Simulation summary

gaseous AlMe2(OMe), name: methoxodimethylaluminium by binary-encounter-Bethe (BEB) theory on G0W0 levels//ωB97X-D3(BJ) (remark: this method missed its lab check) => peak value of the total electron ionisation cross-section Q_ion 14.4 Å²
β-Si3N4(10-10) covered with NH2 (4.5 nm⁻²) and NH (4.5 nm⁻²), band of the N-H stretch of hydrogen-bonded NH2 bonded to Hf and Si (one mode per cell) at the reacting site after the step N-H* + Hf(NMe2)4 → N-Hf(NMe2)3* + HNMe2, lateral cell size 1.3 nm² by PBEsol (remark: such values missed their lab check in r2SCAN+rVV10; the product may have lower forms) => wave number (harmonic) 2961 cm-1